Crystal, Space group, Theory, Theoretical bandgap energy [eV]
Li3AuO3, P42/mnm, r2SCAN, 2.3
alpha-K2CO3, -, HSE06, 5.2